{"compound": "BN", "space_group": "F-43m", "system": "Sn migration by the interstitial mechanism, path: the lowest for long-range travel, charge +2", "method": "r2SCAN meta-GGA", "remark": "a rival form or path lies close; not checked against measurements", "migration barrier at a hydrostatic volume change of -1.5% [eV]": 7.112, "migration barrier at a hydrostatic volume change of +1.5% [eV]": 6.996, "migration barrier at -2% biaxial strain in the (001) plane in the most favourable orientation [eV]": 7.607, "migration barrier at +2% biaxial strain in the (001) plane in the most favourable orientation [eV]": 7.026, "migration barrier at -1% strain under uniaxial stress along [110] in the most favourable orientation [eV]": 6.816, "migration barrier at +1% strain under uniaxial stress along [110] in the most favourable orientation [eV]": 6.803}
{"compound": "initially clean MgO(100) with 11.4 adsorbed HBr molecules per nm²", "system": "removal of one surface atom as MgBr2(g), 1.41 nm² supercell", "method": "RPBE//r2SCAN+rVV10", "remark": "not checked against measurements; a rebuilt layer, which a real surface needn't reach; an upper bound", "removal energy (at the easiest site found, with any ligands taken from the surface) [eV]": 0.73}
{"compound": "amorphous In-Zn mixed oxide with a molar In-to-Zn ratio of 2:1", "system": "In atom (bonded to 6 O; 2.83 Å from the defect) at interstitial H (charge -1; as a hydroxyl; nearest metals In at 2.4 Å, In at 2.5 Å, Zn at 2.6 Å, In at 2.7 Å and In at 2.8 Å)", "method": "r2SCAN meta-GGA", "remark": "such values missed their lab check, which had only other elements; a learned potential made the glass; it may ionize in a larger cell; metals trap two of the electrons, and in HSE06 such forms are almost never as stable as charge +1; includes a lasting rearrangement of the glass", "quadrupole coupling C_Q of ¹¹⁵In [MHz]": 161, "field-gradient asymmetry η": 0.19}
{"compound": "gaseous WCl5(AsH3)", "system": "name: (arsine)pentachlorotungsten", "method": "binary-encounter-Bethe (BEB) theory on G0W0 levels//ωB97X-D3(BJ)", "remark": "not checked against measurements", "peak total electron-impact ionization cross section [Å²]": 28.1, "electron energy at the peak of the ionization cross section [eV]": 66}